r2SCAN+rVV10 run on OH-terminated α-cristobalite SiO2(101) with 4.9 OH nm⁻² as single silanols, reaction O-GaMe2* + MeNH2 → O-GaMe(NHMe)* + CH4 (co-reactant's ligand exchange; following O-H* + GaMe3 → O-GaMe2* + CH4; the grafted Ga is bonded to one O and one OH of the surface), in-plane supercell area of 1.63 nm² finished: Ga–N interatomic distance for the new bond in the product structure = 1.84 Å, H–O interatomic distance for the new bond in the product structure = 1.00 Å
DFT (PBEsol) run on C diffusion along the coincidence interface of Ir(111) with bcc Ta(110), matched at 6:5 surface cells, rotated by 19.5°, Ta strained by 0.8% and -1.3% (remark: the same calculation in r2SCAN missed its lab check; an idealized interface; the defect probably lies lower away from the interface; a lower state lies just beyond the searched zone) finished: interstitial carbon energy relative to the most stable carbon state there = 0.00 eV
RPBE run on a perfect crystal of hcp Ru, pulled normal to (11-22) at 0 K with the lateral lattice held and no shear, in its smallest cell, which allows no slip, tension positive finished: normal stress σ_n (ε = 18%) = 42.4 GPa, normal stress σ_n (ε = 19.5%) = 42.5 GPa, normal stress σ_n (ε = 20.25%) = 42.4 GPa, normal stress σ_n (ε = 21%) = 42.2 GPa, normal stress σ_n (ε = 24%) = 41.1 GPa, normal stress σ_n (ε = 27%) = 39.6 GPa
HSE06 hybrid DFT run on monoclinic gallium oxide, zinc-magnesium pair (Zn_Ga–Mg_Ga), charge 0, spin 1, on the Ga site with 4 O at a mean 1.84 Å and the Ga site with 6 O at a mean 2.00 Å, about C1 symmetry, nucleus: Ga with 4 O at 1.81 to 1.89 Å, 1.89 Å from the atom with the most spin (remark: the ground state is unsure) finished: ⁶⁹Ga nuclear quadrupole coupling eQV_zz/h = 27.4 MHz, EFG asymmetry parameter η = 0.71, Voronoi spin population of the atom = -0.006 electrons, s-projected spin magnetization within the atom's PAW sphere = -0.004 electrons, p contribution to the site's PAW-sphere spin magnetisation = -0.010 electrons, integrated d spin density inside the atomic PAW sphere = 0.004 electrons
r2SCAN meta-GGA run on amorphous ternary oxide containing gallium and zinc in a mole ratio of 1 to 1, O atom (bonded to 1 Ga and 3 Zn; 3.63 Å from the defect) at an O vacancy holding one H (charge -1; as H on metal; the missing O was bonded to 2 Ga and 2 Zn; nearest metals Ga at 1.1 Å, Ga at 1.7 Å, Zn at 2.3 Å, Zn at 2.4 Å and Zn at 3.5 Å) (remark: such values missed their lab check; a learned potential made the glass; metals trap two of the electrons; the sign means little, as η is near 1) finished: ¹⁷O QCC (C_Q) = -2.38 MHz, EFG asymmetry parameter η = 0.95
HSE06 hybrid DFT run on monoclinic hafnium oxide (P21/c, No. 14), sulfur-magnesium pair (S_O–Mg_Hf), lowest formation energy configuration for each q (remark: not checked against measurements) finished: formation enthalpy change ΔH_f of the defect (q = -2, E_F = E_VBM) at -1.5% hydrostatic volumetric strain = 142 meV, formation enthalpy change ΔH_f of the defect (q = -2, E_F = E_VBM) at +1.5% hydrostatic volumetric strain = -139 meV, formation energy at -2% (001) biaxial strain relative to the unstrained crystal, charge state -2, Fermi level at the valence band maximum = 603 meV, formation energy at +2% (001) biaxial strain relative to the unstrained crystal, charge state -2, Fermi level at the valence band maximum = -520 meV, strain-induced shift in formation energy for charge state q = -2 with E_F at the valence band maximum, uniaxial stress along [100], ε = -1% = 94 meV, strain-induced shift in formation energy for charge state q = -2 with E_F at the valence band maximum, uniaxial stress along [100], ε = +1% = -99 meV
r2SCAN+rVV10 run on pristine (0001) facet of alpha-Al2O3, band of the Al-O stretch of O bonded to two Al and Hf (one mode per cell) at the reacting site after the step HfCl4 → HfCl3* + Cl*, in-plane cell area of 1.4 nm² (remark: other bonds also changed, which the equation doesn't show; the product may have lower forms; less sure, as it couples to atoms that were held) finished: contribution of the assigned motion to the band = 67 %
PBEsol on HSE06 geometries run on 4H-silicon carbide, pair made of a missing carbon atom and vanadium incorporated on the silicon sublattice, 4H polytype, charge +2, spin 1/2, on the hexagonal site of C and the quasi-cubic site of Si, about Cs symmetry, nucleus: Si with 4 C at 1.87 to 1.89 Å, 3.11 Å from the atom with the most spin, mean of 2 alike (remark: the isotropic part lacks core polarization) finished: ²⁹Si isotropic hf coupling (A_xx + A_yy + A_zz)/3 = -17.3 MHz, anisotropic part b of the silicon-29 hyperfine interaction (where A∥ = a + 2b) = -1.45 MHz
HSE06 hybrid DFT run on cubic gallium antimonide, interstitial cobalt atom (remark: a lower state may be missing; a further charge may be stable; this method missed its lab check) finished: q_max (stable charge states) = 1 e, lower limit of the stable charge states = 0.00 e
r2SCAN meta-GGA run on vanadium at the coincidence-lattice interface of copper (111) with the nitrogen-terminated (111) face of TiN, one impurity atom per 0.66 nm², near-coincidence match of 4:3 surface cells, in-plane rotation 30°, misfit accommodated by straining TiN -2.4% and -2.4% (remark: not checked against measurements; an idealized interface, with no sites tried inside the TiN; the two sides sheared, so it depends on the coverage) finished: ΔE_seg (free surface) for a solute moving from a bulk Cu substitutional site onto the Cu fracture surface, negative if bound = 0.00 eV
HSE06 on r2SCAN+rVV10 geometries run on an antiparallel bilayer of Bi2SeTe2 in AbCaB CbAcB stacking, sites lettered from the bottom, anions in capitals (remark: not checked against measurements) finished: valence band maximum with respect to the top-side vacuum level, at 0.08 of the Γ→K distance = -5.523 eV, layer-projected weight of the valence band maximum (VBM) on layer 1 from the bottom = 51 %, layer-projected weight of the valence band maximum (VBM) on layer 2 from the bottom = 49 %, CBM at Γ vs. vacuum (top surface) = -4.473 eV, proportion of the conduction-band-edge state localised in layer 1 from the bottom = 47 %, proportion of the conduction-band-edge state localised in layer 2 from the bottom = 53 %
LAK with a full core hole on r2SCAN geometries run on amorphous ternary oxide containing gallium and zinc in a mole ratio of 5 to 1, O atom (neighbours Ga at 1.83 Å (which has 4 O), Ga at 1.87 Å (4 O), Ga at 1.89 Å (5 O)), quenched, defect-free, sample ID 8, 1 eV broadening applied, energy calibrant: measured ZnO peak (remark: such values missed their lab check; a learned potential made the glass) finished: leading-edge position of the O K-edge XAS at σ_abs = 0.25 Mb = 533.50 eV, spectral centroid E_c of the oxygen K-edge absorption in the range 528 to 548 eV = 538.84 eV, O K-edge XAS peak position (1st of 2 peaks) = 535.6 eV, energy position of oxygen K-edge XANES peak 2 of 2 = 546.0 eV